DFT results

formula	case	method	remark	result
α-phase Ga2O3 (space group R-3c) with 6.25% of the Ga atoms replaced by Ta (2.6×10²¹ cm⁻³)	periodic array of neutral dopants, at the undoped r2SCAN lattice, no spin-orbit coupling	r2SCAN	the same calculation in HSE06 missed its lab check; dopant states pin the Fermi level, so the carrier count is an estimate	optical effective mass of the undoped host in the rigid-band approximation at the same electron concentration 0.391 m_0; unscreened plasmon energy of the undoped host at matched electron density in the rigid-band approximation (RBA) 1.68 eV
Sn-doped InAlP2 (P-4m2, 1.4×10²¹ cm⁻³, 12.5% of In sites substituted)	ordered alloy, periodic array of neutral dopants, at the undoped r2SCAN lattice, no spin-orbit coupling	r2SCAN	the same calculation in HSE06 missed its lab check	optical effective mass of the undoped host in the rigid-band approximation at the same electron concentration 0.446 m_0; unscreened plasmon energy of the undoped host at matched electron density in the rigid-band approximation (RBA) 2.05 eV
BAs (space group F-43m) doped with 5.7×10²⁰ cm⁻³ Mg occupying 1.56% of the B sublattice	periodic array of neutral dopants, at the undoped r2SCAN lattice, no spin-orbit coupling	LAK on r2SCAN geometries	the same calculation in HSE06 missed its lab check	optical effective mass of the undoped host at the same hole concentration in the rigid-band approximation 0.338 m_0; bare plasma energy for the same number of holes in the rigid bands of the undoped host 1.53 eV
AlSb (space group F-43m) doped with 5.4×10²⁰ cm⁻³ Cd occupying 3.12% of the Al sublattice	periodic array of neutral dopants, at the undoped r2SCAN+rVV10 lattice, no spin-orbit coupling	LAK on r2SCAN geometries	the same calculation in HSE06 missed its lab check	optical effective mass of the undoped host at the same hole concentration in the rigid-band approximation 0.421 m_0; bare plasma energy for the same number of holes in the rigid bands of the undoped host 1.32 eV
BP (F-43m) with Si on 1.56% of the P sites (6.7×10²⁰ cm⁻³)	periodic array of neutral dopants, at the undoped r2SCAN lattice, no spin-orbit coupling	HSE06 on r2SCAN geometries	this method missed its lab check	optical effective mass of the undoped host at the same hole concentration in the rigid-band approximation 0.398 m_0; bare plasma energy for the same number of holes in the rigid bands of the undoped host 1.52 eV
BAs (space group F-43m) doped with 5.7×10²⁰ cm⁻³ Ge occupying 1.56% of the B sublattice	periodic array of neutral dopants, at the undoped r2SCAN lattice, no spin-orbit coupling	HSE06 on r2SCAN geometries	this method missed its lab check	optical effective mass of the undoped host in the rigid-band approximation at the same electron concentration 0.325 m_0; unscreened plasmon energy of the undoped host at matched electron density in the rigid-band approximation (RBA) 1.56 eV
2H-stacked MoTe2 (P63/mmc) in which iodine substitutes for 1% of the tellurium atoms (impurity density 2.6×10²⁰ cm⁻³)	bulk layered crystal, periodic array of neutral dopants, at the undoped r2SCAN+rVV10 lattice, no spin-orbit coupling	r2SCAN on r2SCAN+rVV10 geometries	the same calculation in HSE06 missed its lab check; the sampled k-points may miss some valleys	optical effective mass for the same electron doping modelled by a uniform neutralising background instead of dopants 0.569 m_0; unscreened plasma frequency of the undoped host with the same number of electrons in a jellium background 0.793 eV
cubic BN (F-43m) containing 1.3×10²¹ cm⁻³ substitutional Se on N sites (1.56% site fraction)	periodic array of neutral dopants, at the undoped r2SCAN lattice, no spin-orbit coupling	r2SCAN	the same calculation in HSE06 missed its lab check	optical effective mass of the undoped host in the rigid-band approximation at the same electron concentration 0.417 m_0; unscreened plasmon energy of the undoped host at matched electron density in the rigid-band approximation (RBA) 2.10 eV
Be-doped InAlP2 (P-4m2, 1.4×10²¹ cm⁻³, 12.5% of Al sites substituted)	ordered alloy, periodic array of neutral dopants, at the undoped r2SCAN lattice, no spin-orbit coupling	TASK on r2SCAN geometries	the same calculation in HSE06 missed its lab check	optical effective mass of the undoped host at the same hole concentration in the rigid-band approximation 0.676 m_0; bare plasma energy for the same number of holes in the rigid bands of the undoped host 1.67 eV